| Compound | Space group | Case | Theory | Remark | Result | measured |
|---|---|---|---|---|---|---|
| B3 beryllium selenide | - | (001) in-plane biaxial strain of +3%, no out-of-plane cell relaxation | GLLB-SC | - | theoretical direct gap Eg,dir 5.446 eV | unstrained BeSe (zincblende, F-43m): smallest direct gap = 5.5 eV (direct gap at zone centre) |
| Pd5Ag3 | Cmmm, orthorhombic | - | PBEsol+DMFT | - | largest local d moment surviving at long times in the paramagnet 0.065 Bohr magnetons; max. d-shell μ_inst 0.637 Bohr magnetons; quasiparticle mass enhancement factor m*/mb 1.104 | - |
| CrAg3S4 | P-43m, cubic | in the CrAg3Se4 lattice | PBEsol+SOC | - | electronic DOS in a window of about ±0.2 eV centered on the Fermi energy 0.576 states/eV per atom; highest spin moment of any atom 1.408 Bohr magnetons; maximum absolute local orbital moment 0.025 Bohr magnetons | - |
| AlGaS2 | Cm, monoclinic | - | rVV10 | - | frequency of the lowest Γ-point optical mode (negative values denote imaginary frequencies) 68.10 cm^-1 | - |
| Pb3S2Se | P-3m1, trigonal | - | TASK | doubtful | electron effective mass m* 0.20 m_e | - |
| Bi3SbSe6 | R3m, rhombohedral | - | DD-r2SCANH+SOC | doubtful: the gap is so narrow that the bands may be crossed or inverted | theoretical bandgap 0.12 eV | - |
| LiNO2 | Imm2 | - | DFT-HSE06 | - | cell volume per atom 10.3 Å^3/atom | - |
| InGa5Bi6 | P3m1, trigonal | ε_biax = -2% in the (0001) plane | DFT-HSE06 | - | theoretical bandgap 0.00 eV | - |
| ZrNi4Ag | F-43m | +1.2% biaxial strain in the (001) plane | DFT-PBEsol | - | e-ph resistivity at 300 K (I ∥ ab) 13.97 micro-ohm cm; phonon resistivity ρph parallel to c at T = 300 K 13.39 micro-ohm cm; electron-phonon coupling strength λ 0.141; mean free path le of conduction electrons at 300 K 9.378 nm | - |
| HfPd2Au | Fmmm | - | vdW-DF2 | - | electronic DOS in a window of about ±0.4 eV centered on the Fermi energy 0.362 states/eV per atom | - |
| Hf3ZrTi2Au3Cu3 | Cmm2, orthorhombic | +1.2% [001] uniaxial strain | DFT-r2SCAN | - | frequency of the lowest Γ-point optical mode (negative values denote imaginary frequencies) 54.94 cm^-1 | - |
| InGaS2 | Pmn21, orthorhombic | -0.8% [010] uniaxial strain | DFT-PBEsol | doubtful: it relaxed to a cell whose proportions differ from the given one's by over 8% | cell volume per atom 21.2 Å^3/atom | - |
| Rh3Si | P4/mmm, tetragonal | - | DFT-PBEsol | - | second-order elastic constant C12 150.3 GPa; second-order elastic constant C13 203.5 GPa; second-order elastic constant C33 367.9 GPa; second-order elastic constant C44 128.0 GPa; highest spin moment of any atom 0.506 Bohr magnetons; directionally averaged bare plasma frequency 5.404 eV | - |
| Pb6SSeTe4 | P3m1, trigonal | - | r2SCAN+rVV10 | - | harmonic average of the effective mass of holes over crystal directions 0.136 m_e; Hill-averaged shear modulus GH 28.14 GPa; E_VRH 70.72 GPa; second-order elastic constant C11 84.28 GPa; second-order elastic constant C12 24.31 GPa | - |
| Mg4GeTe3S2 | Cm, monoclinic | - | DFT-r2SCAN | - | mass density 4.297 g/cm³; average nearest-neighbor distance 2.604 Å; a 12.73 Å; b-axis lattice constant 5.732 Å; lattice parameter c 9.040 Å; β (conventional cell) 133.7 degrees | - |
| CoNi2Cu3Zn3Al3 | Cmm2, orthorhombic | - | DFT-PBEsol | - | isotropic aggregate VP 5.364 km s⁻¹; polycrystalline shear wave velocity 2.491 km s⁻¹; Debye temperature from elastic wave velocities 364.5 K | - |
| SrAu2GeSn | Imm2 | - | PET-OMat-S (machine-learned potential) | without LO-TO splitting | maximum zone-center phonon frequency (no LO-TO splitting) 197 cm^-1 | - |
| Au4SrAs2 | R-3m, rhombohedral | - | DFT-PBEsol | without LO-TO splitting | maximum zone-center phonon frequency (no LO-TO splitting) 149 cm^-1 | - |
| MgZn4Se3Te2 | R3m | +2% biaxial strain in the (0001) plane, other dimensions held | PET-OMat-S (machine-learned potential) | - | E_strain 6.822 meV atom⁻¹; mean in-plane stress (negative in compression) 1.945 GPa | - |
| Ti8CN | Fm-3m | - | DFT-HSE06 | - | electronic DOS in a window of about ±0.4 eV centered on the Fermi energy 0.900 states/eV per atom; Hill-averaged shear modulus GH 74.56 GPa; E_VRH 194.8 GPa; highest Gamma-point phonon wavenumber of the calculated cell 614.3 cm^-1; formation energy referenced to the Pm-3m phases of Ti4N and Ti4C -4.618 meV atom⁻¹; ν (Hill average) 0.306 | - |
| In5GaAs6 | P31m | - | PET-MAD-S 1.6 (machine-learned potential) | - | compression modulus 57 GPa | - |
| Ga4AlP4As | Imm2, orthorhombic | - | DFT-r2SCAN | - | static εr 11.3 | - |
| W2P | I4/mcm, tetragonal | - | RPA@r2SCAN | doubtful: it includes the strain energy of another functional's geometry | ΔEf -0.01 eV per atom | - |
| B20 PdAl | - | ε_biax = -1% in the (001) plane | DFT-r2SCAN | - | electronic DOS in a window of about ±0.2 eV centered on the Fermi energy 0.252 states/eV per atom; E_strain 2.573 meV atom⁻¹; mean in-plane stress (negative in compression) -2.977 GPa | - |
| Ga2PN | P4/mmm | -2.4% biaxial strain in the (001) plane | LAK | - | theoretical bandgap 0.00 eV | - |
| Ba2Zn2SiGa | P-6m2, hexagonal | - | DFT-PBEsol | - | ΔEf -0.35 eV per atom | - |
| Sr4As2N | I4/mmm, tetragonal | in the Sr4Au2N lattice | DFT-r2SCAN | - | average nearest-neighbor distance 2.748 Å; mean As-site bond distance (CN = 9) 3.446 Å | - |
| CaZrP2 | R-3m | - | MS0 | doubtful: it includes the strain energy of another functional's geometry | ΔEf -1.36 eV per atom | - |
| Sc2RuSn | P4/mmm | - | DFT-PBEsol | - | compression modulus 92 GPa | - |
| LiAg3TiSe4 | P-43m, cubic | - | SevenNet-l3i5+D3(BJ) (machine-learned potential) | - | compression modulus 32 GPa | - |
| Sn2Bi2Te2S3 | Cm | - | N12 | - | theoretical bandgap 0.49 eV | - |
| TaZrMn4 | F-43m, cubic | - | SevenNet-l3i5 (machine-learned potential) | - | frequency of the lowest Γ-point optical mode (negative values denote imaginary frequencies) 111.7 cm^-1 | - |